Simulation summary

We ran r2SCAN on a Ga atom (bonded to 4 O; 3.46 Å from the defect) at an O vacancy (charge 0; the missing O was bonded to 2 In and 1 Zn; nearest metals Zn at 1.7 Å, In at 1.8 Å, In at 2.2 Å, Zn at 2.7 Å and Zn at 3.1 Å) in amorphous-phase InGaZnO4 (remark: not checked against measurements; a learned potential made the glass; with the core hole its sign may differ) and found that its initial-state Ga 1s binding energy relative to the average for gallium in the defect-free film is -0.04 eV and its initial-state Ga 1s core-level binding energy shift relative to the same atom in the defect-free structure is 0.01 eV.

When a Ga atom (bonded to 5 O; 2.84 Å from the defect) at interstitial H (charge -1; as a hydroxyl; nearest metals Ga at 2.4 Å, Ga at 2.4 Å, Ga at 2.5 Å, Ga at 2.8 Å and Ga at 3.2 Å) in amorphous-phase Ga2O3 is calculated with r2SCAN (remark: not checked against measurements; a learned potential made the glass; metals trap two of the electrons, and in HSE06 such forms are almost never as stable as charge +1; includes a lasting rearrangement of the glass; without the cell's charged background, about 0.2 eV higher per unit of positive charge; with the core hole its sign may differ), the initial-state Ga 1s binding energy relative to the average for gallium in the defect-free film is 0.52 eV and the initial-state Ga 1s core-level binding energy shift relative to the same atom in the defect-free structure is -0.01 eV.

We ran r2SCAN on a Ga atom (bonded to 4 O; 2.42 Å from the defect) at interstitial H (charge +1; as a hydroxyl; nearest metals Ga at 2.4 Å, In at 2.7 Å, In at 2.7 Å, Ga at 3.0 Å and Zn at 3.3 Å) in amorphous multicomponent oxide with In, Ga and Zn cations in a mole ratio of 1:3:2 (remark: not checked against measurements; a learned potential made the glass; without the cell's charged background, about 0.2 eV higher per unit of positive charge; with the core hole its sign may differ) and found that its initial-state Ga 1s binding energy relative to the average for gallium in the defect-free film is 0.12 eV and its initial-state Ga 1s core-level binding energy shift relative to the same atom in the defect-free structure is 0.39 eV.

When a Ga atom (bonded to 4 O; 3.09 Å from the defect) at an O vacancy (charge +2; the missing O was bonded to 2 In and 1 Ga; nearest metals In at 2.2 Å, In at 2.5 Å, Ga at 3.0 Å, Ga at 3.1 Å and In at 3.3 Å) in amorphous multicomponent oxide with In, Ga and Zn cations in a mole ratio of 3:1:2 is calculated with r2SCAN (remark: not checked against measurements; a learned potential made the glass; includes a lasting rearrangement of the glass; without the cell's charged background, about 0.2 eV higher per unit of positive charge; with the core hole its sign may differ), the initial-state Ga 1s binding energy relative to the average for gallium in the defect-free film is -0.04 eV and the initial-state Ga 1s core-level binding energy shift relative to the same atom in the defect-free structure is 0.18 eV.

We ran r2SCAN on a Ga atom (bonded to 4 O; 4.00 Å from the defect) at an O vacancy holding two H (charge 0; as two H on metals; the missing O was bonded to 4 Ga; nearest metals Ga at 1.6 Å, Ga at 2.1 Å, Ga at 2.3 Å, Ga at 2.3 Å and Ga at 3.2 Å) in In-Ga-O in the amorphous phase (In:Ga at. ratio 1:2) (remark: not checked against measurements; a learned potential made the glass; with the core hole its sign may differ) and found that its initial-state Ga 1s binding energy relative to the average for gallium in the defect-free film is 0.17 eV and its initial-state Ga 1s core-level binding energy shift relative to the same atom in the defect-free structure is 0.18 eV.

We ran r2SCAN on a Ga atom (bonded to 5 O; 2.75 Å from the defect) at interstitial H (charge -1; as H on metal; nearest metals Ga at 1.6 Å, Zn at 2.1 Å, Ga at 2.7 Å, Ga at 3.1 Å and Ga at 3.2 Å) in amorphous multicomponent oxide with In, Ga and Zn cations in a mole ratio of 1:2:1 (remark: not checked against measurements; a learned potential made the glass; usually not the lowest form at this charge; includes a lasting rearrangement of the glass; without the cell's charged background, about 0.2 eV higher per unit of positive charge; with the core hole its sign may differ) and found that its initial-state Ga 1s binding energy relative to the average for gallium in the defect-free film is 0.11 eV and its initial-state Ga 1s core-level binding energy shift relative to the same atom in the defect-free structure is 0.31 eV.

We ran r2SCAN on a Ga atom (neighbours O at 1.84, 2.00, 2.00 and 2.05 Å; H at 1.64 Å; nearest metal In at 3.29 Å; 1.64 Å from the defect) at an O vacancy holding one H (charge -1; as H on metal; the missing O was bonded to 1 In and 2 Ga; nearest metals In at 1.5 Å, Ga at 1.7 Å, Ga at 2.7 Å, Ga at 3.5 Å and In at 3.7 Å) in In-Ga-O in the amorphous phase (In:Ga at. ratio 1:1) (remark: not checked against measurements; a learned potential made the glass; metals trap two of the electrons, and in HSE06 such forms are almost never as stable as charge +1; without the cell's charged background, about 0.2 eV higher per unit of positive charge; with the core hole its sign may differ) and found that its initial-state Ga 1s binding energy relative to the average for gallium in the defect-free film is 0.36 eV and its initial-state Ga 1s core-level binding energy shift relative to the same atom in the defect-free structure is -0.04 eV.